Calculated properties

[HSE06] tetragonal cobalt zirconium nitride CoZr₄N₅ (space group I4/m), antiferromagnetic order between adjacent (110) planes: net magnetization = 0.0 Bohr magnetons per atom
[LAK] hexagonal strontium palladium arsenide SrPdAs (space group P6̄m2): volume per atom = 25 Å³ per atom
[PBEsol] monoclinic YCoNi₃Sn₆ intermetallic (space group Cm), biaxial ε∥ = -3%, (001) plane: volume per atom = 19 Å³ per atom
[r2SCAN] cubic MnCo₂Pb intermetallic (space group Fm3̄m), +0.75% [001] uniaxial strain: net magnetization = 1.4 Bohr magnetons per atom
[HSE06] cubic LaCu₅ intermetallic (space group F4̄3m), constrained to the LaAg₅ lattice: calculated band-gap energy = 0.0 eV; vs lab value: unstrained LaCu5 (Haucke compound, P6/mmm): band gap 0 eV (a metal, no gap)
[LDA] monoclinic lead cadmium tin sulfide Pb₂CdSn₃S₆ (space group C2/m) (remark: doubtful: it includes the strain energy of another functional's geometry): ΔEf = -0.6 eV/atom
[SevenNet-0 (machine-learned potential)] orthorhombic Zr₂Ag₂Tl₃Sn intermetallic (space group Fmmm): Voigt–Reuss–Hill shear modulus = 17.86 GPa, Young's modulus (Voigt–Reuss–Hill average) = 49.75 GPa, ν_VRH = 0.393, isotropic aggregate VP = 3.130 km s⁻¹, S-wave velocity of the polycrystalline material = 1.316 km s⁻¹, elastic-constant Debye temperature TD = 156.4 K
[SCAN] In3GaAs3P (space group P4/mmm), +2.4% biaxial strain in the (001) plane: calculated band-gap energy = 0.0 eV
[rSCAN] trigonal MgZn₅S₅Se (space group P3m1): hole effective mass mh* harmonically averaged over directions = 0.466 m0
[r2SCAN] monoclinic calcium zirconium tin sulfide Ca₂ZrSnS₆ (space group P2₁/c), biaxial ε∥ = +1.6%, (001) plane: electron band mass = 0.48 m0
[PBEsol+DMFT] tetragonal nickel zinc nitride Ni₆Zn₂N (space group P4/mmm): max. long-lived d moment (PM state) = 0.221 Bohr magnetons, highest instantaneous on-site magnetic moment of the d electrons = 1.024 Bohr magnetons, quasiparticle mass enhancement = 1.752
[PBEsol] tetragonal Zr₃SiO₈ (space group I4̄2m): elastic stiffness coefficient c13 = 128.8 GPa, elastic stiffness coefficient c33 = 349.3 GPa, elastic stiffness coefficient c44 = 6.88 GPa, ν_VRH = 0.417
[r²SCAN-L] TeSe (space group F-43m): volume per atom = 38 Å³ per atom
[r2SCAN] triclinic Li₄Bi₂Al₂Se₃S₅ (space group P1), constrained to the Li₄Tl₂Al₂Se₃S₅ lattice: hole effective mass mh* harmonically averaged over directions = 0.992 m0
[SevenNet-l3i5 (machine-learned potential)] rhombohedral Sc₂NO (space group R3̄m): volume per atom = 11 Å³ per atom
[PBEsol] Pt5CuP (space group P4/mmm), -2.4% uniaxial strain along [100]: density of electronic states g(E) within roughly 0.2 eV on either side of the Fermi level = 0.754 states/eV per atom, ΔE vs. the undeformed cell = 3.963 meV per atom, uniaxial normal stress (compression negative) = -3.490 GPa